DFT results

NiPdO4 [P2/c] was studied in DFT-HSE06, where its calculated band gap equals 2.41 eV.

ordered Ga0.5Al1.5O3 [Cm] was studied in DFT-r2SCAN, where its density equals 4.26 g/cm³, its energy above competing phases equals 19 meV/atom and its cohesive energy equals 6.04 eV/atom.

Within DFT-r2SCAN, Ba2CaPd2 [P4/mbm] is found to have a density of 5.55 g/cm³, a cohesive energy of 3.36 eV/atom and a states at Fermi level of 0.25 per eV per atom.

Within r²SCAN+rVV10, AcPaO4 [Cmc21] is found to have a formation energy of -3.86 eV/atom.

Within VASP (HSE06 single points, Freysoldt), three-coordinated O vacancy next to the Si dopant in the polar phase of HfO2 (Δμ(O) = −4 eV) is found to have a depth of the first electron of 1.76 eV, an optical depth of the first electron of 3.39 eV, a correlation energy U of -0.595 eV and a binding energy of 1.23 eV.

GeSi grown at 900 °C with 50% Si and Ga doping of 10^19.6 cm⁻³ was studied in HSE (25% exact exchange in Si, 33% in Ge) defect energies with mass action (remark: in holes, at the solubility limit), where its log10 of the doping limit per cm³ equals 20.28.

Within RPBE, the (100) surface of ScRhSb [F-43m] is found to have an energy of CH4's fragments side by side in RPBE of 0.72 eV.

Cu(111) at −1% strain, 150 °C, 100 Pa was studied in our DFT code (PBE) (remark: counted from water less hydrogen), where its energy of adsorbed O equals 1.02 eV.